Compound, Space group, Functional, Result
KPbBiBr6, P-31c, r²SCAN+rVV10, energy separation between the two highest valence bands 0.00 eV
C9H14ClNO4S2, P-1, r²SCAN+rVV10 shifted to the HSE06 gap, zero-frequency electronic refractive index 1.73; high-frequency dielectric constant ε_∞ 2.99; n at 589 nm 1.76; long-wavelength birefringence 0.220; double refraction for 589 nm light 0.245; Abbe number (ν_d) 32
TcBr3Cl, Cc, r²SCAN+rVV10, Θ_CW -48 K
RhAuZn6, Fmmm, r2SCAN meta-GGA, DOS at E_F with SOC 0.33 per eV per atom
nickel dioxide (NiO2), P6_3/mmc, HSE06 hybrid DFT, calculated minimum direct energy gap 2.83 eV; calculated band-gap energy (incl. SOC) 2.71 eV
Ti5IrPt4, P4/mmm, r2SCAN meta-GGA, largest on-site spin moment (sphere-integrated) 0.62 μB
LaFeGa, C2/m, r2SCAN meta-GGA, shear modulus μ 28.2 GPa; Young's modulus E 72.4 GPa; Poisson's ratio (μ) 0.29; density 6.78 g cm⁻³; bulk modulus (K) 53.5 GPa; universal anisotropy 3.0
Sc4V2In3N3, C2/c, r2SCAN meta-GGA, mean Sc Bader volume 10.4 Å³; mean V Bader volume 12.2 Å³; mean In Bader volume 27.9 Å³; mean N Bader volume 13.2 Å³
Cs5GaAs2, R-3m, r²SCAN+rVV10, magnetization M 0.1 Bohr magnetons per atom
Sr2CuTe2F2, P-4m2, r2SCAN meta-GGA, imaginary part of the interband dielectric function at 0.5 eV 10; imaginary part of the interband dielectric function at 0.75 eV 3.3; imaginary part of the interband dielectric function at 1 eV 2.5; imaginary part of the interband dielectric function at 1.25 eV 1.8; imaginary part of the interband dielectric function at 1.5 eV 2.4; imaginary part of the interband dielectric function at 2 eV 0.19
SrNiSb, C2/m, r²SCAN+rVV10, ρλ along the worst axis 55.7 ×10⁻¹⁶ Ω m²
BaMnSn2F8, P-1, r²SCAN+U+rVV10, absolute value of the nuclear quadrupole coupling constant of manganese 62.6 MHz; highest pure quadrupole resonance frequency of manganese 18.6 MHz; Sn-site V_zz -18.9 ×10²¹ V/m²; asymmetry parameter of the electric field gradient at Sn 0.08
Zr4CoCuAs2, Pm, r2SCAN meta-GGA, minimum Cu–As interatomic distance 2.43 Å; minimum Co–As interatomic distance 2.47 Å; minimum Zr–Co interatomic distance 2.65 Å; minimum Zr–As interatomic distance 2.75 Å
copper zinc silicon selenide (Cu2ZnSiSe4), I-4, r2SCAN meta-GGA, in-plane (ab) hole effective mass 0.96 mₑ; hole effective mass along the c axis 0.79 mₑ
RbMgAlF6, Imma, r2SCAN meta-GGA, mean Rb Bader volume 28.7 Å³; mean Mg Bader volume 4.4 Å³; mean Al Bader volume 3.0 Å³; mean F Bader volume 14.6 Å³
P4N4Br8, P4_2/n, r²SCAN+rVV10, P-site V_zz 5.04 ×10²¹ V/m²; asymmetry parameter of the electric field gradient at P 0.96; N-site V_zz 6.19 ×10²¹ V/m²; asymmetry parameter of the electric field gradient at N 0.35; absolute value of the nuclear quadrupole coupling constant of nitrogen 3.06 MHz; highest pure quadrupole resonance frequency of nitrogen 2.57 MHz
Bi3TaO7, C2221, r2SCAN meta-GGA, energy separation between the two highest valence bands 0.00 eV
perovskite gadolinium indate, -, r2SCAN meta-GGA, electron density-of-states effective mass 0.40 mₑ; conduction-band effective DOS at 300 K 6.4e+18 cm⁻³; energy separation to the next conduction band of the same spin 1.21 eV; effective mass of holes 1.4 mₑ; hole DOS effective mass 1.5 mₑ; effective density of states in the valence band at 300 K 4.7e+19 cm⁻³
Ag2CdSiO4, I-4, r2SCAN meta-GGA, average electron effective mass 0.35 mₑ
CaMg2AgAu4, R-3m, r2SCAN meta-GGA, formation energy per atom -0.5 eV atom⁻¹
C11H15FN2O5, C2, r²SCAN+rVV10, minimum H–O interatomic distance 0.98 Å; minimum H–N interatomic distance 1.03 Å; minimum C–H interatomic distance 1.08 Å; minimum C–O interatomic distance 1.22 Å; minimum C–F interatomic distance 1.34 Å; minimum C–N interatomic distance 1.37 Å
double perovskite NiMnSc2O6, -, r²SCAN+U, electron density-of-states effective mass 5.0 mₑ; conduction-band effective DOS at 300 K 2.8e+20 cm⁻³; energy separation to the next conduction band of the same spin 0.00 eV; separation between the spin-up and spin-down conduction band minima 0.65 eV; effective mass of holes 2.1 mₑ; hole DOS effective mass 2.4 mₑ
Rb2GaB5O10·4H2O, C222_1, r2SCAN meta-GGA, absolute value of the nuclear quadrupole coupling constant of gallium 8.93 MHz; highest pure quadrupole resonance frequency of gallium 5.04 MHz
K2SnAs2S6, P-3, r²SCAN+rVV10, electron density-of-states effective mass 0.56 mₑ; conduction-band effective DOS at 300 K 1.1e+19 cm⁻³; energy distance from the lowest conduction band to the next 1.43 eV; effective mass of holes 2.2 mₑ; hole DOS effective mass 6.7 mₑ; effective density of states in the valence band at 300 K 4.3e+20 cm⁻³
MnFe2Ru, F-43m, r2SCAN meta-GGA, unscreened free-electron (Drude) plasma energy 3.29 eV; lowest plasmon energy 15.13 eV; localised surface plasmon Q factor (−ε_1/ε_2) for 633 nm light 0.07; percentage of solar radiation absorbed by an opaque slab 36 %; luminous transmittance of a 10 nm thick film 14 %; average interband ε₂ between 800 and 2500 nm 54
BaAu2GaSn, P4/nmm, r2SCAN meta-GGA, average volume per atom 25 Å^3/atom
Ba2SnTe4, P2_1/m, r²SCAN+rVV10, hull distance 37 meV/atom; cohesive energy E_c 3.84 eV atom⁻¹; density 5.43 g cm⁻³; ΔE_f with SOC -1.275 eV atom⁻¹
Li2Cu2TiS4, I-42m, r2SCAN meta-GGA, average volume per atom 19 Å^3/atom
C7H7N3O2S, P-1, r²SCAN+rVV10, elastic tensor component C11 21.8 GPa; elastic tensor component C12 17.8 GPa; elastic tensor component C13 11.6 GPa; elastic tensor component C22 24.2 GPa; elastic tensor component C23 15.0 GPa; elastic tensor component C33 27.5 GPa
RbCu4Se3, P4/mmm, r2SCAN meta-GGA, imaginary part of the interband dielectric function at 0.5 eV 10; imaginary part of the interband dielectric function at 0.75 eV 2.7; imaginary part of the interband dielectric function at 1 eV 2.3; imaginary part of the interband dielectric function at 1.25 eV 1.6; imaginary part of the interband dielectric function at 1.5 eV 1.6; imaginary part of the interband dielectric function at 2 eV 1.8
Ta3Nb2Au, P4/mmm, r2SCAN meta-GGA, spectral width of the hyperbolic regime 0.00 eV; average interband ε₂ between 800 and 2500 nm 56
Ag3AuSeS, I213, r2SCAN meta-GGA, "Ag 4d orbital occupancy per atom 9.9; silver 4d band centre (filled states only, valence band top at zero) -3.78 eV; Au 5d orbital occupancy per atom 9.6; gold 5d band centre (filled states only, valence band top at zero) -3.97 eV; Se 4p orbital occupancy per atom 4.8; selenium 4p band centre (filled states only, valence band top at zero) -3.15 eV"